- CaHfAg2Sn4 (P4/mmm), -1% uniaxial strain along [110]: DFT (PBE) average DOS within approximately ±0.2 eV of the Fermi level 0.416 states/eV per atom, elastic strain energy 0.655 meV per atom, σ (uniaxial, tension positive) -0.869 GPa
- K (Fm-3m): DFT (PBEsol) average DOS within approximately ±0.2 eV of the Fermi level 0.646 states/eV per atom, average Fermi velocity 9.000 10⁵ m/s, orientationally averaged unscreened plasma frequency 4.789 eV, orientation-averaged ρλ product 19.69 10⁻¹⁶ Ω m²; vs experimental value: K (Im-3m): plasma energy 3.84 eV (300 K, extrapolated from infrared, Drude fit from infrared)
- BaZn2 (Imma): DFT (LDA) average DOS within approximately ±0.2 eV of the Fermi level 0.680 states/eV per atom
- Zr2HfC3 (I4/mmm, No. 139): DFT (PBE) average DOS within approximately ±0.2 eV of the Fermi level 0.142 states/eV per atom, orientationally averaged unscreened plasma frequency 3.004 eV, Drude ħω_p (ab-plane component) 2.977 eV, intraband plasma energy for polarisation parallel to the c axis 3.058 eV, orientation-averaged ρλ product 33.38 10⁻¹⁶ Ω m², product of resistivity and electron mean free path in the ab plane 34.13 10⁻¹⁶ Ω m²
- Ti3NiSi4 (Pm, No. 6): rSCAN average DOS within approximately ±0.2 eV of the Fermi level 0.443 states/eV per atom
- B82 Ni2In: DFT (PBEsol) (remark: doubtful: the average over energy may be far from the value at the Fermi level itself, and can even change the other way) average DOS within approximately ±0.2 eV of the Fermi level 0.618 states/eV per atom
- NbCu (R-3m, No. 166): DFT (PBE) average DOS within approximately ±0.2 eV of the Fermi level 0.896 states/eV per atom, average Fermi velocity 5.222 10⁵ m/s
- Au3In4Sn2 (P-3m1): DFT (r2SCAN) average DOS within approximately ±0.2 eV of the Fermi level 0.329 states/eV per atom
- CuBi (R-3m, No. 166): revPBE average DOS within approximately ±0.2 eV of the Fermi level 0.469 states/eV per atom, average Fermi velocity 11.74 10⁵ m/s
- hcp Sc: DFT (PBEsol) average DOS within approximately ±0.2 eV of the Fermi level 1.946 states/eV per atom
- Cu2TeSe (P-6m2), -3% biaxial strain in the (0001) plane, other dimensions held: RPBE+D3 average DOS within approximately ±0.2 eV of the Fermi level 0.553 states/eV per atom, elastic strain energy 22.16 meV per atom, average in-plane stress (tensile positive) -6.147 GPa
- Ta3Nb2Ru5 (P2/m, No. 10): MS2 average DOS within approximately ±0.2 eV of the Fermi level 0.593 states/eV per atom
- TiPd4AlI2 (Imm2), +2.4% biaxial strain in the (001) plane: DFT (LDA) average DOS within approximately ±0.2 eV of the Fermi level 0.670 states/eV per atom
- Nb2ZrO6 (Immm, No. 71): DFT (PBE) average DOS within approximately ±0.2 eV of the Fermi level 1.006 states/eV per atom
- Ga2Se2Te (R3m, No. 160), fixed Sb2Se2Te cell: DFT (LDA) (remark: doubtful) average DOS within approximately ±0.2 eV of the Fermi level 0.395 states/eV per atom
- Co5Ge2Si3 (C2/m, No. 12): DFT (PBEsol) average DOS within approximately ±0.2 eV of the Fermi level 0.562 states/eV per atom, spin polarisation near the Fermi level -1.74 %, maximum site-projected spin moment 0.556 Bohr magnetons
- Hf2Ni2GeSi3 (Pm, No. 6), uniaxial strain ∥ [100]: +2%: TPSS average DOS within approximately ±0.2 eV of the Fermi level 0.538 states/eV per atom
- HfSnP2I2 (Pm, No. 6): optB88-vdW average DOS within approximately ±0.2 eV of the Fermi level 0.333 states/eV per atom
- ScBi2TiO6 (R3, No. 146): DFT (PBEsol) average DOS within approximately ±0.2 eV of the Fermi level 0.230 states/eV per atom
- PbGePBi (R3m, No. 160): AM05 average DOS within approximately ±0.2 eV of the Fermi level 0.394 states/eV per atom, average Fermi velocity 6.859 10⁵ m/s
- Hf2ZrTi2N5 (R-3m): DFT (r2SCAN) average DOS within approximately ±0.2 eV of the Fermi level 0.384 states/eV per atom
- BaBi3 (Pm-3m): DFT (LDA) average DOS within approximately ±0.2 eV of the Fermi level 0.541 states/eV per atom, average Fermi velocity 8.397 10⁵ m/s
- CaCuSnO4 (I4mm), at 3 GPa: DFT (PBEsol) average DOS within approximately ±0.2 eV of the Fermi level 0.103 states/eV per atom
- PdO (P4_2/mmc, No. 131), fixed NiO cell: DFT (r2SCAN) average DOS within approximately ±0.2 eV of the Fermi level 0.048 states/eV per atom
- beta-brass (CuZn): DFT (r2SCAN) average DOS within approximately ±0.2 eV of the Fermi level 0.231 states/eV per atom, average Fermi velocity 14.27 10⁵ m/s
- TiCu2Al (P4/mmm, No. 123): DFT (LDA) average DOS within approximately ±0.2 eV of the Fermi level 0.830 states/eV per atom, average Fermi velocity 3.380 10⁵ m/s
- MoP (P6_3/mmc, No. 194): DFT (PBE) average DOS within approximately ±0.2 eV of the Fermi level 0.428 states/eV per atom, average Fermi velocity 6.002 10⁵ m/s
- NbSe2, 2D form, biaxial strain ε∥ = +2%: GFN1-xTB (tight binding) average DOS within approximately ±0.2 eV of the Fermi level 1.603 states/eV per atom, elastic strain energy 4.955 meV per atom, average in-plane stress (tensile positive) 1.128 N/m
- TaSnSe4 (P-3m1, No. 164): PBE+D3(BJ) average DOS within approximately ±0.2 eV of the Fermi level 0.338 states/eV per atom
- ErYInCd (F-43m, No. 216), fixed ErYHgCd cell: DFT (PBEsol) average DOS within approximately ±0.2 eV of the Fermi level 1.984 states/eV per atom, average Fermi velocity 1.329 10⁵ m/s, spin polarisation near the Fermi level -63.86 %, maximum site-projected spin moment 2.441 Bohr magnetons
- Ni2CuSn (Fm-3m), +1.2% uniaxial strain along [111]: WC average DOS within approximately ±0.2 eV of the Fermi level 0.571 states/eV per atom, average Fermi velocity 5.963 10⁵ m/s
- NbO2 (I4_1/amd, No. 141), +1% strain along the [110] axis, no transverse cell relaxation: DFT (PBEsol) average DOS within approximately ±0.2 eV of the Fermi level 0.256 states/eV per atom, elastic strain energy 1.403 meV per atom, σ (uniaxial, tension positive) 4.305 GPa